Simulation summary

bare W(110), reaction Hf(OiPr)4 → Hf(OiPr)3* + OiPr* (Hf(OiPr)4 = tetraisopropoxohafnium) at a full inhibitor layer of butanethiol (bound by BuSH → C4H9S* + ½ H2; 6.1 per nm²), less one molecule per cell,, 1.48 nm² cell, gas at 10 Pa by transition-state theory on optB88-vdW//r2SCAN+rVV10 (remark: not checked against measurements; from a constrained structure, not a true saddle; the reference layer relaxed to a lower form; with estimated vibrations) → log10 of the first-order rate constant for reaction of the adsorbed species, in s⁻¹, at 250 °C -43.1
bare Mo(110), reaction MoCl5 → MoCl4* + Cl* at a full inhibitor layer of CF3C2H4SH (bound by CF3C2H4SH → C3H4SF3* + ½ H2; 5.9 per nm²), 1.54 nm² cell, gas at 10 Pa by transition-state theory on rev-vdW-DF2//r2SCAN+rVV10 (remark: not checked against measurements; from a constrained structure, not a true saddle; the top may be a constrained point on the way into the layer; with estimated vibrations) → log10 of the first-order rate constant for reaction of the adsorbed species, in s⁻¹, at 400 °C -31.3
disordered RuO2 layer on Ru(0001), with 3.8 OH per nm² (a model of ruthenium's native oxide), reaction O-H* + Ru(EtCp)2 → O-Ru(EtCp)* + EtCpH (Ru(EtCp)2 = bis(ethylcyclopentadienyl)ruthenium) at a full inhibitor layer of acetic acid (bound by AcOH + OH* → C2H3O2* + H2O; 3.8 per nm²), less one molecule per cell,, 1.57 nm² cell, gas at 10 Pa by transition-state theory on rev-vdW-DF2//r2SCAN+rVV10 (remark: not checked against measurements; its electronic state is in doubt; one patch of a glass that a learned potential made; the reference layer relaxed to a lower form; with estimated vibrations) → Arrhenius activation energy of the surface reaction starting from the adsorbed state at 250 °C 2.02 eV, log10 of the first-order rate constant for reaction of the adsorbed species, in s⁻¹, at 250 °C -6.8, log k_b (base 10, backward reaction, s⁻¹) at 250 °C 4.3, Arrhenius activation energy for desorption of the gaseous product at 250 °C 0.91 eV, common logarithm of k_des in s⁻¹ for the volatile product at 250 °C 10.2, log10 of the reaction probability at 250 °C -18.7
clean (0001) surface of ruthenium, reaction [C3H4F3S]* + Ru(tmm)(CO)3 → [C3H4F3S]Ru(tmm)(CO)2* + CO (Ru(tmm)(CO)3 = tricarbonyl(trimethylenemethane)ruthenium) at a full inhibitor layer of CF3C2H4SH (bound by CF3C2H4SH → C3H4SF3* + ½ H2; 5.7 per nm²), less one molecule per cell,, 1.57 nm² cell by optB88-vdW//r2SCAN+rVV10 (remark: not checked against measurements; other bonds change too; the reference layer relaxed to a lower form) → reaction energy to the adsorbed products, relative to the separated reactants -0.18 eV
bare Cu(111), reaction Ru(C6H6)(chd) → Ru(chd)* + C6H6* (Ru(C6H6)(chd) = (benzene)(1,3-cyclohexadiene)ruthenium), 0.88 nm² cell, gas at 10 Pa by transition-state theory on rev-vdW-DF2//r2SCAN+rVV10 (remark: this method missed its lab check on sticking probabilities; a by-product's leaving isn't counted; a structure isn't fully relaxed; crowded by its periodic images; from a constrained structure, not a true saddle; with estimated vibrations) → log10 of the net rate per site in s⁻¹ at 150 °C, ignoring competing reactions -13.3, log10 of the net rate per site in s⁻¹ at 250 °C, ignoring competing reactions -10.9, log10 of the net rate per site in s⁻¹ at 350 °C, ignoring competing reactions -9.3, log10 of the net rate per site in s⁻¹ at 450 °C, ignoring competing reactions -9.2
bare amorphous HfO2 surface, reaction [C6H5N]H* + MoO2Cl2 → [C6H5N]MoO2Cl* + HCl at a full inhibitor layer of aniline (bound by aniline → C6H6N* + H*; 1.7 per nm²), less one molecule per cell,, 1.19 nm² cell, gas at 10 Pa by transition-state theory on rev-vdW-DF2//r2SCAN+rVV10 (remark: not checked against measurements; one patch of a glass that a learned potential made; the reference layer relaxed to a lower form; with estimated vibrations) → log10 of the reaction probability at 400 °C 0.0
amorphous Si3N4 with 4.3 NH2 and 4.3 NH per nm², reaction N-H* + Hf(NMe2)4 → N-Hf(NMe2)3* + HNMe2 (Hf(NMe2)4 = tetrakis(dimethylamido)hafnium) at a full inhibitor layer of 1,2-ethanedithiol (bound by ethanedithiol + NH2* → C2H5S2* + NH3; 3.4 per nm²), 1.16 nm² cell by r2SCAN+rVV10 (remark: an unconfirmed saddle; one patch of a glass that a learned potential made; the reference layer relaxed to a lower form; the slab has a lower form) → transition-state H-N distance of the reacting pairs, shorter of the two 1.05 Å, longer reacting H-N distance at the transition state 1.75 Å, transition-state Hf-N distance of the reacting pairs, shorter of the two 2.30 Å, longer reacting Hf-N distance at the transition state 3.13 Å
clean (111) surface of rhodium, reaction Hf(NMe2)4 → Hf(NMe2)3* + NMe2* (Hf(NMe2)4 = tetrakis(dimethylamido)hafnium) at a full inhibitor layer of butanethiol (bound by BuSH → C4H9S* + ½ H2; 7.0 per nm²), 0.99 nm² cell, gas at 10 Pa by transition-state theory on rev-vdW-DF2//r2SCAN+rVV10 (remark: not checked against measurements; a structure isn't fully relaxed; a surface atom is drawn up, over an unknown barrier; from a constrained structure, not a true saddle; its electronic state is in doubt; r2SCAN+rVV10's magnetism here may be an artefact; the final products' energy is unknown; the top may be a constrained point on the way into the layer; with estimated vibrations) → log10 of the net rate per site in s⁻¹ at 150 °C, ignoring competing reactions -63.9, log10 of the net rate per site in s⁻¹ at 250 °C, ignoring competing reactions -53.0, log10 of the net rate per site in s⁻¹ at 350 °C, ignoring competing reactions -45.5
bare Ir(111), tetrakis(dimethylamido)hafnium adsorbed on a full inhibitor layer of (dimethylamino)trimethylsilane (bound by SiMe3(NMe2) → SiC5H14N* + ½ H2; 1.9 per nm²), less one molecule per cell,, 1.59 nm² cell, gas at 10 Pa by transition-state theory on optB88-vdW//r2SCAN+rVV10 (remark: not checked against measurements; with estimated vibrations) → log10(equilibrium coverage) of the molecularly adsorbed species at 250 °C, as a fraction of sites and with reactions neglected 0.0
bare TiN(100), tricarbonyl(trimethylenemethane)ruthenium adsorbed on a full inhibitor layer of trimethoxy(phenyl)silane (bound by SiPh(OMe)3 → SiC8H11O2* + CH3O*; 1.1 per nm²), 1.78 nm² cell by optB88-vdW//r2SCAN+rVV10 (remark: not checked against measurements; the adsorbed precursor has a lower state, perhaps behind a barrier) → molecular adsorption energy (negative if bound) -0.95 eV
Cl-passivated Si(100)-2×1 with each dimer atom bonded to one Cl, reaction RuO4 → RuO3* + O* (opening one of the surface's Si-Si bonds, with one of its O inserted into a bond of the surface), 1.18 nm² cell by optB88-vdW//r2SCAN+rVV10 (remark: not checked against measurements; a structure isn't fully relaxed; the product isn't quite the equation's) → reaction energy to the adsorbed products, relative to the separated reactants -3.74 eV
bare cubic TaN(100), distorted, inhibitor layer of trimethoxy(propyl)silane (bound by Si(nPr)(OMe)3 → SiC6H15O3* + ½ H2), 1.54 nm² cell by r2SCAN+rVV10 (remark: this method missed its lab check on layers' densities and losses; its electronic state is in doubt) → reaction energy per newly adsorbed molecule as the surface density rises from 0 to 0.6 molecules/nm² -3.09 eV